low-density amorphous structure of InGaZnO4 at 5.53 grams per cubic centimetre, Zn atom (bonded to 4 O at 1.94 to 2.14 Å), no defects, quench #5 by DFT (r2SCAN) (remark: such values missed their lab check; a learned potential made the glass) => C_Q(⁶⁷Zn) -19.3 MHz, asymmetry parameter of the nuclear quadrupole interaction 0.67